Task: estimate the r²SCAN result for the Sc-Pt compound Sc$_{5}$Pt$_{2}$ (Ibam, no. 72).
Answer: mean Bader charge (Sc) 1.41 e and mean Bader charge (Pt) -3.53 e

Q: What does r2SCAN+rVV10 give for rock-salt RbH (Fm-3m)?
A: The electrons per atom (filled shells, Rb 4p) is 6.0, the band centre from the valence band top (filled shells, Rb 4p) is -10.51 eV, the electrons per atom (filled shells, H 1s) is 1.6 and the band centre from the valence band top (filled shells, H 1s) is -0.50 eV.

Q: What does r²SCAN give for the Mg-Ag-Al compound Mg$_{8}$Ag$_{2}$Al (Imm2, no. 44)?
A: The unscreened plasma energy of free electrons is 5.51 eV, the least unscreened plasma energy over polarisations is 4.98 eV, the lowest plasmon is 10.72 eV, the plasmonic quality −ε1/ε2 at 633 nm is 1.4, the sunlight absorbed by an opaque piece is 20 % and the daylight through a 10 nm film is 17 %.

Task: estimate the r2SCAN shifted to the HSE06 gap result for CaMn2AsN (Cmcm).
Answer: calculated onset above band gap 0.11 eV, onset of direct absorption at 10 per μm 2.25 eV, direct absorption at 589 nm 8.2 per μm and efficiency of an ideal solar cell 0.5 μm thick by direct absorption 28.1 %

Task: estimate the r²SCAN result for the Y-Mg compound Y$_{3}$Mg$_{4}$ (I4/mmm, no. 139).
Answer: net magnetic moment 0.06 μB/atom

Task: estimate the r²SCAN result for lanthanum copper germanide (LaCu$_{6}$Ge$_{2}$) (P4/mmm, no. 123).
Answer: volume 15.2 Å³/atom

Q: What does r²SCAN give for the Nb-V-In compound NbV$_{2}$In (P4/mmm, no. 123)?
A: The mean Bader charge (Nb) is -0.03 e, the mean Bader charge (V) is 0.32 e and the mean Bader charge (In) is -0.61 e.

Task: estimate the r²SCAN result for the V-Pt compound VPt$_{2}$ (Cmcm, no. 63).
Answer: sizes of spin moments (with spin-orbit coupling, V) 0.89 μB

Q: What does r2SCAN shifted to the HSE06 gap give for silver gold sulfide (AgAuS$_{3}$) (P2$_{1}$/c, no. 14)?
A: The refractive index at 589 nm (at 22° from a) is 2.68, the refractive index at 589 nm (along b) is 3.01 and the refractive index at 589 nm (at 19° from c) is 3.01.

Q: What does r²SCAN give for SiB$_{6}$ (R$\bar{3}$m, no. 166)?
A: The site moments (Si) is 0.09 μB.

Task: estimate the r2SCAN+rVV10 result for sodium scandium telluride (NaScTe$_{4}$) (P4/nbm, no. 125).
Answer: energy above hull 55 meV/atom, cohesive energy 3.45 eV/atom, density 5.57 g/cm³ and formation energy with spin-orbit coupling -0.878 eV/atom

Q: What does r2SCAN+rVV10 give for potassium gallium arsenide (K$_{3}$Ga$_{2}$As$_{2}$) (Immm, no. 71)?
A: The absorption of a small sphere in water (400 to 700 nm) is 7.2 μm²/μm³ and the absorption of a small sphere in water (700 to 1350 nm) is 1.7 μm²/μm³.

Task: estimate the r²SCAN result for the V-Rh-Al compound V$_{2}$Rh$_{9}$Al (P4/mmm, no. 123).
Answer: interband ε2 (3 eV) 20 and interband ε2 (5 eV) 6.1

Q: What does r²SCAN give for the Y-Fe-Sn compound Y$_{2}$FeSn$_{6}$ (Cmmm, no. 65)?
A: The shear modulus is 40.7 GPa, the Young's modulus is 101 GPa, the Poisson ratio is 0.24, the density is 7.03 g/cm³, the hydrostatic bulk modulus is 64.3 GPa and the universal anisotropy index is 0.14.

Task: estimate the r²SCAN result for TiNiRhPd (Pmmm).
Answer: states at the Fermi level per eV per atom of its element (Ti 3d) 0.23, states at the Fermi level per eV per atom of its element (Ni 3d) 0.74, states at the Fermi level per eV per atom of its element (Rh 4d) 0.48 and states at the Fermi level per eV per atom of its element (Pd 4d) 0.27

Task: estimate the r²SCAN result for scandium nickel silicide (Sc$_{3}$Ni$_{11}$Si$_{4}$) (P6$_{3}$/mmc, no. 194).
Answer: permittivity at 633 nm (ε1) -6.6 and permittivity at 633 nm (ε2) 21

Q: What does r²SCAN give for the Sc-Zr-Cu compound Sc$_{3}$ZrCu$_{2}$ (P4mm, no. 99)?
A: The unscreened plasma energy of free electrons is 2.87 eV, the least unscreened plasma energy over polarisations is 2.02 eV, the lowest plasmon is 13.52 eV, the plasmonic quality −ε1/ε2 at 633 nm is 0.21, the sunlight absorbed by an opaque piece is 41 % and the daylight through a 10 nm film is 28 %.

Task: estimate the r2SCAN with spin–orbit coupling result for zinc manganese selenide (ZnMn$_{4}$Se$_{8}$) (F$\bar{4}$3m, no. 216).
Answer: orbital moments (spins along a, Mn) 0.020 μB

Q: What does r²SCAN give for the Pd-Pt-Cu compound Pd$_{5}$PtCu$_{6}$ (C2/m, no. 12)?
A: The electrons per atom (filled shells, Pd 4d) is 9.4, the band centre from the Fermi level (filled shells, Pd 4d) is -2.87 eV, the electrons per atom (filled shells, Pt 5d) is 9.1, the band centre from the Fermi level (filled shells, Pt 5d) is -3.19 eV, the electrons per atom (filled shells, Cu 3d) is 9.8 and the band centre from the Fermi level (filled shells, Cu 3d) is -2.26 eV.

Q: What does r²SCAN give for lanthanum platinum silicide (La$_{2}$Pt$_{3}$Si$_{5}$) (Ibam, no. 72)?
A: The resistivity times mean free path along worst axis is 57.4 ×10⁻¹⁶ Ω m².

Q: What does r²SCAN give for calcium aluminum rhodium oxide (Ca$_{2}$AlRhO$_{6}$) (P2$_{1}$/c, no. 14)?
A: The nearest neighbours (Al–O) is 1.89 Å, the nearest neighbours (Rh–O) is 1.95 Å and the nearest neighbours (Ca–O) is 2.32 Å.

Q: What does r²SCAN give for Ba8In2Ge (C2/m)?
A: The mean Bader charge (Ba) is 0.87 e, the mean Bader charge (In) is -2.29 e and the mean Bader charge (Ge) is -2.36 e.

Task: estimate the r2SCAN+rVV10 result for silver tantalum sulfide (Ag$_{3}$TaS$_{4}$) (P$\bar{4}$3m, no. 215).
Answer: mean Bader basin volume (Ag) 22.9 Å³, mean Bader basin volume (Ta) 13.7 Å³ and mean Bader basin volume (S) 30.7 Å³

Task: estimate the r²SCAN result for Ca$_{3}$Ag$_{3}$SbP$_{2}$ (P$\bar{6}$2m, no. 189).
Answer: formation energy -0.85 eV/atom